Eu2Cr2O7 [C2/m]; r2SCAN+U; μ_0M_s: 1.12 T; spin polarization of the density of states at the Fermi level: 100 %
YSc₁₁ [P6/mmm]; DFT (r2SCAN); μ_0M_s: 0.29 T; spin polarization of the density of states at the Fermi level: -42 %